Computed values

With DFT (PBEsol), we obtain for Va_Pd⁰ (8-fold site) in AuPd8Sn6 [No. 148] (30-atom host supercell) a density of states within about 0.4 eV of the Fermi level of 0.405 states/eV per atom.

With vdW-DF3-opt2, we obtain for Ba2CuGa7 [No. 35] (remark: doubtful) a density of states within about 0.4 eV of the Fermi level of 0.359 states/eV per atom.

Calculations on Ba_K in HfK2NbO6 [No. 225] (1 out of 8) with BEEF-vdW yield a density of states within about 0.4 eV of the Fermi level of 0.438 states/eV per atom.

With TM, we obtain for Mo_i⁰ in C2MoSi [No. 160] (32-atom host supercell) a density of states within about 0.4 eV of the Fermi level of 0.305 states/eV per atom.

Calculations on Au_Ag (site 2 of 3) in Ag3Co5 [No. 156] (x_Au = 8.33%) with WC yield a density of states within about 0.4 eV of the Fermi level of 0.944 states/eV per atom, a spin polarisation near the Fermi level of -66.13 %, a net spin moment of the cell of 33.33 μB and a largest spin moment on one atom of 1.722 μB.

Calculations on Sn_Te⁰ (next to 2 Hg, 1 Pb and 3 Sn) in HgPb2Sn3Te6 [No. 2] (36-atom host supercell) with r2SCAN meta-GGA yield a density of states within about 0.4 eV of the Fermi level of 0.271 states/eV per atom.

Calculations on Bi_Se (site 9 of 9) in MoSSe9Ta4 [No. 8] (1 out of 27) with HSE06+D3(BJ) (remark: doubtful: this method may have relaxed the cell to another structure than the given one) yield a density of states within about 0.4 eV of the Fermi level of 0.511 states/eV per atom.

With HSEsol, we obtain for Al3Zn4 [No. 176] a density of states within about 0.4 eV of the Fermi level of 0.299 states/eV per atom.

Calculations on Hf2Se10Sn2Zr [No. 2] with HSE06+D3(BJ) (remark: doubtful: the average over energy may be far from the value at the Fermi level itself, and can even change the other way) yield a density of states within about 0.4 eV of the Fermi level of 0.094 states/eV per atom.

Calculations on Ni_Ir in In6Ir [No. 123] (1 out of 4) with r2SCAN meta-GGA yield a density of states within about 0.4 eV of the Fermi level of 0.452 states/eV per atom.

With r²SCAN-L, we obtain for Si_Al (site 2 of 7) in Al4Mo [No. 1] (1 out of 24) a density of states within about 0.4 eV of the Fermi level of 0.298 states/eV per atom.

With HISS, we obtain for Mo_Ta (site 4 of 5) in C3NbTa5 [No. 156] (1 out of 20) a density of states within about 0.4 eV of the Fermi level of 0.224 states/eV per atom.

Calculations on Rh7Ni [Immm] with r2SCAN meta-GGA yield a density of states within about 0.4 eV of the Fermi level of 1.209 states/eV per atom, a spin polarisation near the Fermi level of -6.76 % and a largest spin moment on one atom of 1.129 μB.

With HSEsol, we obtain for Va_Al⁰ (11-fold site) in Al5PtTi [No. 123] (28-atom host supercell) a density of states within about 0.4 eV of the Fermi level of 0.338 states/eV per atom.

With HISS, we obtain for Ca4Mg2CoRh3 [C2] a density of states within about 0.4 eV of the Fermi level of 0.330 states/eV per atom, a spin polarisation near the Fermi level of -2.08 % and a largest spin moment on one atom of 2.013 μB.

With DFT (PBEsol), we obtain for Si_C in CSeY2 [No. 194] (1 out of 8) a density of states within about 0.4 eV of the Fermi level of 0.177 states/eV per atom.

Calculations on Al2Lu3NSc3 [No. 42] with r2SCAN meta-GGA yield a density of states within about 0.4 eV of the Fermi level of 0.793 states/eV per atom, a shear modulus (Hill average) of 53.19 GPa, a Young's modulus (Hill average) of 130.1 GPa, an energy of mixing from Sc6Al2N and Lu6Al2N in the Fm-3m structure of 6.824 meV/atom, a Poisson's ratio (Hill average) of 0.223 and a longitudinal speed of sound in a polycrystal of 4.799 km/s.

Calculations on Va_Ti⁰ (site 2 of 2) in ordered Zr0.4Ti0.6C [No. 166] (40-atom host supercell) with r2SCAN meta-GGA yield a density of states within about 0.4 eV of the Fermi level of 0.246 states/eV per atom.

With r2SCAN meta-GGA, we obtain for Va_La⁰ (20-fold site) in Ag2La3Pt7 [No. 12] (36-atom host supercell) a density of states within about 0.4 eV of the Fermi level of 0.514 states/eV per atom.

With HSE06 hybrid DFT, we obtain for Ni_Ru (13-fold site) in NbRu3Si2 [No. 123] (1 out of 12) a density of states within about 0.4 eV of the Fermi level of 0.338 states/eV per atom.

Calculations on Va_Pt⁰ (next to 10 Fe and 2 Mn) in Fe8MnPt3 [No. 65] (24-atom host supercell) with HSE06 hybrid DFT (remark: not the ground state) yield a density of states within about 0.4 eV of the Fermi level of 0.330 states/eV per atom, a spin polarisation near the Fermi level of -45.37 %, a net spin moment of the cell of 59.55 μB and a largest spin moment on one atom of 4.032 μB.

Calculations on Va_O⁰ in Ge3Lu5O [No. 193] (36-atom host supercell) with r2SCAN meta-GGA yield a density of states within about 0.4 eV of the Fermi level of 0.342 states/eV per atom.

With HSE06 hybrid DFT, we obtain for pentlandite Co8FeS8 a density of states within about 0.4 eV of the Fermi level of 0.346 states/eV per atom.

With DFT (PBEsol), we obtain for Ta12V [No. 166] a density of states within about 0.4 eV of the Fermi level of 0.883 states/eV per atom.